formula & space group & case & measured & method & remark & result \\
\hline
Ba₃AsPO₈ & R3m & +4.5% uniaxial deformation along [0001] & - & GLLB-SC & doubtful & harmonic average of the effective mass of holes over crystal directions 3.470 m_0 \\
ordered CdSn₀.₅Ge₀.₅O₃ & R3 & - & - & GGA-PBE & - & harmonic average of the effective mass of holes over crystal directions 2.063 m_0 \\
ordered Sn₀.₂₅Ge₀.₇₅O₂ & Cmmm & +2.4% uniaxial deformation along [010] & - & GGA-PBEsol & - & harmonic average of the effective mass of holes over crystal directions 1.404 m_0; total energy per atom referenced to zero strain 6.665 meV/atom; uniaxial normal stress (compression negative) 8.844 GPa \\
TaPV₂O₁₀ & Pm & - & - & GGA-PBE & - & harmonic average of the effective mass of holes over crystal directions 4.416 m_0 \\
ordered In₀.₂₅Al₀.₇₅As & P-43m & +2.25% uniaxial deformation along [001] & - & GLLB-SC & - & harmonic average of the effective mass of holes over crystal directions 0.239 m_0 \\
sillimanite (Al2SiO5) & Pnma & +1.6% biaxial strain in the (100) plane, other dimensions held & - & r²SCAN & - & harmonic average of the effective mass of holes over crystal directions 2.456 m_0; total energy per atom referenced to zero strain 6.907 meV/atom; average in-plane normal stress (+ tensile, − compressive) 6.911 GPa \\
Ti₂ZrPb₃O₉ & Pm & - & - & r²SCAN & doubtful & harmonic average of the effective mass of holes over crystal directions 0.610 m_0 \\
ZnSe & P3m1 & - & ZnSe (zincblende, F-43m): hole mass 0.6 m_e & r²SCAN & - & harmonic average of the effective mass of holes over crystal directions 0.291 m_0 \\
Ti₂ZrBaO₇ & Imma & - & - & DFT-LDA & - & harmonic average of the effective mass of holes over crystal directions 0.745 m_0 \\
15R-SiC & R3m & - & SiC (6H, P63mc): hole mass 1 m_e & GFN1-xTB (tight binding) & - & harmonic average of the effective mass of holes over crystal directions 1.011 m_0 \\
Ga3AlO6 & Cm & +0.5% biaxial strain in the (100) plane & - & PBE+SOC & - & harmonic average of the effective mass of holes over crystal directions 3.572 m_0 \\
ordered W₀.₂₅Mo₀.₇₅S₂ & Imm2 & +0.8% (010) biaxial strain & - & GFN1-xTB (tight binding) & doubtful: it relaxed to a cell whose proportions differ from the given one's by over 8% & harmonic average of the effective mass of holes over crystal directions 0.906 m_0; total energy per atom referenced to zero strain 1.389 meV/atom; average in-plane normal stress (+ tensile, − compressive) 1.562 GPa \\